Crystal  Space group  Functional  Width of the energy range where the principal components of Re ε differ in sign [eV]  Average interband ε₂ between 800 and 2500 nm
tetragonal Ca₂ScRh₅Ge₂  P4/mbm, No. 127  r2SCAN  0.00  34